DFT results

InNi$_{3}$(100) surface (I4/mmm), 3.8 Å film by PBEsol → surface energy 1.75 J/m2
Co$_{4}$Cr (C2/m), neutral Cr on the Co site (CrCo), 30-atom cell, Co-rich by PBEsol (remark: doubtful: it relaxed to a cell whose proportions differ from the given one's by over 8%) → formation energy -0.08 eV
Mo$_{3}$Sn$_{2}$V$_{3}$ (R32) by mBEEF → density of states within about 0.4 eV of the Fermi level 0.563 states/eV per atom
Ge$_{2}$PtRh(010) surface (Pmn2$_{1}$), 11.1 Å film by HSE06 (remark: doubtful: it includes the strain energy of another functional's geometry) → surface energy 2.16 J/m2
MgRh$_{2}$ (Fd$\bar{3}$m) by WC → density of states within about 0.4 eV of the Fermi level 1.088 states/eV per atom
Co$_{5}$FeTi$_{7}$ (Cm) by PBEsol → volume 12.9 Å³/atom
Br$_{6}$CaPb$_{2}$, nanosheet by HSE06 → calculated widest gap near the Fermi level 4.010 eV, calculated gap between filled and empty levels 4.010 eV
Cu$_{2}$SiTe$_{3}$(100) surface (Imm2), 4.2 Å film by r2SCAN → ionization potential 4.75 eV
Cl$_{4}$CsH$_{2}$Rb (I422) by RPA@r2SCAN → formation energy -1.41 eV/atom
YCuIn (P31m), Fe substituting for Cu (next to 3 In and 6 Y), 1 in 9 by PBEsol → substitution energy 0.93 eV
AlGaMgS$_{2}$Se$_{2}$ (C2) by PET-MAD-S 1.6 (machine-learned potential) → bulk modulus 41 GPa
Ag$_{2}$S$_{3}$Te (Cc) by HSE06 → shortest distance between two atoms 2.343 Å